Simulation summary

Crystal	Case	Functional	Remark	Total electron-impact ionization cross section at 50 eV [Å²]	Total electron-impact ionization cross section at 70 eV [Å²]	Total electron-impact ionization cross section at 100 eV [Å²]	Total electron-impact ionization cross section at 200 eV [Å²]	Total electron-impact ionization cross section at 500 eV [Å²]	Total electron-impact ionization cross section at 1000 eV [Å²]
gaseous W(CO)4(SMe2)	name: tetracarbonyl(dimethyl sulfide)tungsten	binary-encounter-Bethe (BEB) theory on Hartree-Fock orbitals with an ωB97M-V threshold	not checked against measurements; Hartree-Fock's electronic state may differ from DFT's	23.0	24.8	24.6	20.2	12.1	7.45
gaseous MoCp(allyl)(CO)	name: (allyl)(carbonyl)(cyclopentadienyl)molybdenum	binary-encounter-Bethe (BEB) theory on Hartree-Fock orbitals with an ωB97M-V threshold	not checked against measurements; Hartree-Fock's electronic state may differ from DFT's; a ground state's spin is unsure	25.1	26.6	25.9	20.6	12.2	7.39
gaseous Mo(CO)4(N2)	name: tetracarbonyl(dinitrogen)molybdenum	binary-encounter-Bethe (BEB) theory on Hartree-Fock orbitals with an ωB97M-V threshold	not checked against measurements; its ionization threshold is unsure; Hartree-Fock's electronic state may differ from DFT's	16.3	18.1	18.3	15.5	9.59	5.95
gaseous Ru(C4H6)(CO)	name: (butadiene)(carbonyl)ruthenium	binary-encounter-Bethe (BEB) theory on Hartree-Fock orbitals with an ωB97M-V threshold	not checked against measurements; Hartree-Fock's electronic state may differ from DFT's	17.1	18.1	17.8	14.4	8.61	5.26
gaseous BH(NEtMe)	name: (ethylmethylamido)hydridoboron	binary-encounter-Bethe (BEB) theory on Hartree-Fock orbitals with an ωB97M-V threshold	not checked against measurements	11.7	12.4	12.1	9.54	5.58	3.38
gaseous NbH2	name: niobium dihydride	binary-encounter-Bethe (BEB) theory on Hartree-Fock orbitals with an ωB97M-V threshold	not checked against measurements; its ionization threshold is unsure; Hartree-Fock's electronic state may differ from DFT's	6.98	6.93	6.46	4.88	2.78	1.66
gaseous TaCl2(OMe)	name: dichloro(methoxo)tantalum	binary-encounter-Bethe (BEB) theory on Hartree-Fock orbitals with an ωB97M-V threshold	not checked against measurements; Hartree-Fock's electronic state may differ from DFT's; spin-contaminated	14.4	15.2	14.7	11.6	6.81	4.13
gaseous LuBr2	name: lutetium dibromide	binary-encounter-Bethe (BEB) theory on Hartree-Fock orbitals with an ωB97M-V threshold	not checked against measurements; Hartree-Fock's electronic state may differ from DFT's	12.0	12.2	11.5	8.87	5.33	3.37
gaseous Ir(CNMe)	name: (methyl isocyanide)iridium	binary-encounter-Bethe (BEB) theory on Hartree-Fock orbitals with an ωB97M-V threshold	not checked against measurements; Hartree-Fock's electronic state may differ from DFT's	12.6	13.1	12.7	10.1	5.98	3.64
gaseous ScH	name: scandium monohydride	binary-encounter-Bethe (BEB) theory on Hartree-Fock orbitals with an ωB97M-V threshold	not checked against measurements; its ionization threshold is unsure; Hartree-Fock's electronic state may differ from DFT's; a ground state's spin is unsure; spin-contaminated	5.77	5.48	4.97	3.66	2.07	1.24
gaseous SiH2(NHtBu)	name: (tert-butylamido)dihydridosilicon	binary-encounter-Bethe (BEB) theory on Hartree-Fock orbitals with an ωB97M-V threshold	not checked against measurements	15.8	16.7	16.1	12.6	7.31	4.41
gaseous YBr2	name: yttrium dibromide	binary-encounter-Bethe (BEB) theory on Hartree-Fock orbitals with an ωB97M-V threshold	not checked against measurements; Hartree-Fock's electronic state may differ from DFT's	12.9	12.8	11.8	8.78	4.91	2.92